## Cs3RbGd4Se8 [R-3m]
GGA-PBEsol results
total magnetic moment per atom: 1.75 μB per atom

## ScFe4Si2(001) [P42/mnm, No. 136], 7.4 Å thick
GGA-PBEsol results
total magnetic moment per atom: 0.83 μB per atom

## scheelite ErVO4(001), 8.3 Å thick
r2SCAN meta-GGA results
total magnetic moment per atom: 0.50 μB per atom

## Ni(110), 6.1 Å thick
r2SCAN meta-GGA results
total magnetic moment per atom: 0.76 μB per atom

## HfZrCoSi2 [I-4m2], (100) surface, 5.7 Å film
HSE06 hybrid DFT results
total magnetic moment per atom: 0.18 μB per atom

## CoPtCuAl5(110) [P4mm, No. 99], 8.0 Å thick
r2SCAN meta-GGA results
total magnetic moment per atom: 0.10 μB per atom

## KFeAs [P4/nmm, No. 129]
SCAN+rVV10 results
total magnetic moment per atom: 0.63 μB per atom

## FePt2Ga [I4/mmm, No. 139]
r2SCAN meta-GGA results
total magnetic moment per atom: 0.88 μB per atom

## CaFe2Si2 [I4/mmm], (101) surface, 7.2 Å film
r2SCAN meta-GGA results
total magnetic moment per atom: 0.77 μB per atom

## α-MnO2(110), 6.9 Å thick
HSE06 hybrid DFT results
remark: not the ground state
total magnetic moment per atom: 1.00 μB per atom

## BaCo2O3 [P2/m, No. 10]
BEEF-vdW results
total magnetic moment per atom: 0.52 μB per atom

## Mn4FeNi5 [C2/m], (100) surface, 11.5 Å film
r2SCAN meta-GGA results
total magnetic moment per atom: 2.32 μB per atom

## Ni4ZnO5(001) [Immm, No. 71], 21.9 Å thick
GGA-PBEsol results
remark: not the ground state; doubtful: the cells may be in different spin or electronic states, so their differences needn't come from the stated change
total magnetic moment per atom: 0.50 μB per atom

## CoNiCu3Al5 [P4mm, No. 99]
HSE06 hybrid DFT results
total magnetic moment per atom: 0.08 μB per atom

## HoCuAs2(100) [P4/nmm, No. 129], 3.9 Å thick
GGA-PBEsol results
total magnetic moment per atom: 0.89 μB per atom

## TiAu2Cu [P4/mmm, No. 123]
GGA-PBEsol results
total magnetic moment per atom: 0.15 μB per atom

## MnPd2Ga, (100) film, about 8 Å thick ({110} on the underlying tetragonal axes)
HSE06 hybrid DFT results
total magnetic moment per atom: 1.19 μB per atom

## Co2Ni2InSb [P-6m2], (11-20) surface, 8.5 Å film
GGA-PBEsol results
remark: not the ground state
total magnetic moment per atom: 0.49 μB per atom

## Ni8Cu3(100) [C2/m, No. 12], 11.3 Å thick
r2SCAN meta-GGA results
total magnetic moment per atom: 0.50 μB per atom

## NiSnO3(10-11) [R-3, No. 148], 8.6 Å thick
r2SCAN meta-GGA results
total magnetic moment per atom: 0.40 μB per atom

## Fe5Ga [C2/m, No. 12]
HISS results
total magnetic moment per atom: 2.30 μB per atom

## Ir3Co4 [P-1], (010) surface, 10.4 Å film
r2SCAN meta-GGA results
total magnetic moment per atom: 1.39 μB per atom

## Mn4Cr3Ru [Pmmm, No. 47]
OFR2 results
remark: doubtful
total magnetic moment per atom: 0.71 μB per atom

## Fe2Ge(001) [I4/mmm, No. 139], 11.6 Å thick
HISS results
total magnetic moment per atom: 1.97 μB per atom